- rhombohedral InGaAl2Se6 (space group R3): MACE-MPA-0+D3(BJ) (machine-learned potential) bulk modulus K 72 GPa
- LiInCl4 (space group R-3m), at 4 GPa: DFT-PBE (remark: without LO-TO splitting) top zone-centre optical mode 343 cm^-1
- Ga2TeSe, sheet, +2% uniaxial strain in its plane, at right angles to a shortest lattice vector, other dimensions held: DFT (r2SCAN) (remark: without LO-TO splitting) top zone-centre optical mode 288 cm^-1
- InGa2AlO6 (space group Cm), +2% uniaxial strain along [010]: DFT (r2SCAN) (remark: doubtful) directional harmonic mean hole mass ⟨1/m_h*⟩⁻¹ 2.949 m_0
- tetragonal Sn2InTaO6 (space group P4/mmm): DFT-PBEsol calculated band gap E_g 1.49 eV
- ZrWSe4 (space group P2/m): GFN1-xTB (tight binding) (remark: doubtful: it relaxed to a cell whose proportions differ from the given one's by over 8%) bulk modulus K 39 GPa
- trigonal Co5PdNi4 (space group P3m1): r2SCAN+rVV10 calculated band gap E_g 0.00 eV
- trigonal Na2BiAsSnS6 (space group P3): MACE-MPA-0 (machine-learned potential) formation energy per atom -0.55 eV atom⁻¹
- cubic GaSb (space group Pa-3): DFT (LDA) D(E) averaged from about 0.4 eV below to about 0.4 eV above E_F 0.183 states/eV per atom
- monoclinic HfW2TiO8 (space group P2/m), -2.4% biaxial strain in the (001) plane: DFT (r2SCAN) mean atomic volume 11.2 A^3/atom
- MgCu5S3Se3 (space group P3m1): DFT (r2SCAN) formation energy per atom -0.43 eV atom⁻¹
- trigonal MgZnO2 (space group P3m1), +1.5% biaxial strain in the (0001) plane: DFT-PBEsol strain perpendicular to the (0001) plane -1.111 %
- orthorhombic Ta2NbSi6 (space group C222), on the lattice of Ta2NbGe6: DFT-PBE mean NN distance 2.671 angstrom, mean bond length between the Si site and its 10 nearest neighbours 2.806 angstrom
- tetragonal Ca3Ti2SnO9 (space group P4/mmm): optB88-vdW formation energy per atom -3.11 eV atom⁻¹
- monoclinic MgZn3SSe3 (space group Pm): DFT (r2SCAN) mean atomic volume 22.7 A^3/atom
- trigonal BaCd2Sb2 (space group P-3m1): PBEsol+D3 D(E) averaged from about 0.2 eV below to about 0.2 eV above E_F 0.047 states/eV per atom